{"formula": "ordered Cs0.5Rb0.5Li2As", "sg": "#25", "xc": "SG4", "G_VRH [GPa]": 12.04, "VRH-averaged elastic modulus E [GPa]": 29.99, "Hill-averaged Poisson ratio": 0.245, "longitudinal wave speed cL in a polycrystal [km s⁻¹]": 3.320, "speed of sound (shear waves, polycrystal) [km s⁻¹]": 1.929}
{"formula": "Pd2PtCu5", "sg": "#65", "xc": "EAM (force field)", "G_VRH [GPa]": 39.75, "VRH-averaged elastic modulus E [GPa]": 107.8, "Hill-averaged Poisson ratio": 0.356, "longitudinal wave speed cL in a polycrystal [km s⁻¹]": 3.877, "speed of sound (shear waves, polycrystal) [km s⁻¹]": 1.835, "θD from the mean sound velocity [K]": 263.1}
{"formula": "Mg3Cu3Bi4", "sg": "#215", "xc": "PET-OMat-S (machine-learned potential)", "G_VRH [GPa]": 1.81, "VRH-averaged elastic modulus E [GPa]": 5.35, "elastic tensor component C11 [GPa]": 45.53, "elastic tensor component C12 [GPa]": 41.08, "elastic tensor component C44 [GPa]": 1.57, "Hill-averaged Poisson ratio": 0.479}
{"formula": "Pb3Nb2TiO9", "sg": "#164", "case": "lattice parameters set to Ba3Nb2TiO9 values", "xc": "MACE-MPA-0 (machine-learned potential)", "G_VRH [GPa]": 49.75, "VRH-averaged elastic modulus E [GPa]": 133.3, "elastic tensor component C11 [GPa]": 209.1, "elastic tensor component C12 [GPa]": 105.7, "elastic tensor component C13 [GPa]": 106.8, "elastic tensor component C33 [GPa]": 196.5}
{"formula": "LaZn2In", "sg": "Cmcm", "xc": "PET-OMat-S (machine-learned potential)", "G_VRH [GPa]": 37.73, "VRH-averaged elastic modulus E [GPa]": 93.24, "Hill-averaged Poisson ratio": 0.235, "longitudinal wave speed cL in a polycrystal [km s⁻¹]": 3.939, "speed of sound (shear waves, polycrystal) [km s⁻¹]": 2.317, "θD from the mean sound velocity [K]": 270.0}
{"formula": "Cs3ClBr2", "sg": "#164", "xc": "PBEsol", "G_VRH [GPa]": 5.96, "VRH-averaged elastic modulus E [GPa]": 15.53, "elastic tensor component C11 [GPa]": 20.81, "elastic tensor component C12 [GPa]": 7.71, "elastic tensor component C13 [GPa]": 11.04}
{"formula": "Hg2InBi5", "sg": "#8", "xc": "PET-OMat-S (machine-learned potential)", "remark": "doubtful: it relaxed to a cell whose proportions differ from the given one's by over 8%", "G_VRH [GPa]": 5.97, "VRH-averaged elastic modulus E [GPa]": 16.81, "Hill-averaged Poisson ratio": 0.407, "longitudinal wave speed cL in a polycrystal [km s⁻¹]": 1.933, "speed of sound (shear waves, polycrystal) [km s⁻¹]": 0.765, "θD from the mean sound velocity [K]": 81.51}
{"formula": "Tl2Ti2O7", "sg": "#12", "xc": "SevenNet-l3i5 (machine-learned potential)", "G_VRH [GPa]": 25.54, "VRH-averaged elastic modulus E [GPa]": 70.65, "Hill-averaged Poisson ratio": 0.383, "longitudinal wave speed cL in a polycrystal [km s⁻¹]": 4.681, "speed of sound (shear waves, polycrystal) [km s⁻¹]": 2.039, "θD from the mean sound velocity [K]": 277.1}